Calculated properties

Formula; Symmetry; System; Functional; Result
Ca1 Ge2 Rh3; P6/mmm; uniaxial ε_[0001] = -3%, ε⊥ = 0; DFT (PBEsol); "strain energy 16.54 meV per atom; σ_uniaxial (tensile > 0) -10.85 GPa"
Al1 Ge1 H1 Sr1; P3m1; biaxially strained by +2% in the (101̄0) plane; DFT (PBEsol); "strain energy 4.585 meV per atom; average in-plane stress (tensile positive) 1.955 GPa"
stannite CZTS; -; uniaxial ε_[110] = +2.25%, ε⊥ = 0; r2SCAN meta-GGA; "strain energy 3.803 meV per atom; σ_uniaxial (tensile > 0) 2.832 GPa"
Ge2 Hf3; P4/mbm; biaxially strained by -1.2% in the (001) plane; PET-OMAD-S (machine-learned potential); "strain energy 3.823 meV per atom; average in-plane stress (tensile positive) -2.819 GPa"
C₆H₂B₂Cl₂Se₄; P1̄; biaxially strained by -3% in the (001) plane; PET-OMAD-S+D3(BJ) (machine-learned potential); "strain energy 1.628 meV per atom; average in-plane stress (tensile positive) -0.395 GPa"
6H-zinc sulfide; -; uniaxial strain ∥ [112̄0]: -3%; Stillinger-Weber (force field); "strain energy 4.879 meV per atom; σ_uniaxial (tensile > 0) -3.093 GPa"
Mn4Co8ZnIn3; Pm-3m; -1% biaxial strain in the (110) plane; PET-OMat-S (machine-learned potential); "strain energy 2.397 meV per atom; average in-plane stress (tensile positive) -3.074 GPa"
Nb1 Pd1 Si1; Pnma; biaxially strained by -1.2% in the (010) plane; r2SCAN meta-GGA; "strain energy 3.227 meV per atom; average in-plane stress (tensile positive) -2.985 GPa"
Al4 La1 Os1; Pmma; biaxially strained by +2.4% in the (010) plane; MACE-MPA-0 (machine-learned potential); "strain energy 10.02 meV per atom; average in-plane stress (tensile positive) 3.275 GPa"
Rb2TeSeS4; P1; +2.4% uniaxial strain along [001], other dimensions held; PET-OMat-S (machine-learned potential); "strain energy 1.045 meV per atom; σ_uniaxial (tensile > 0) 0.404 GPa"
Pt1 S6 Se2 Zr3; R3̄m; uniaxial strain ∥ [0001]: -0.8%; GFN1-xTB (tight binding); "strain energy 0.161 meV per atom; σ_uniaxial (tensile > 0) -0.263 GPa"
9R-BaRuO3; R-3m; -0.75% uniaxial strain along [1-100]; SevenNet-l3i5 (machine-learned potential); "strain energy 0.300 meV per atom; σ_uniaxial (tensile > 0) -0.892 GPa"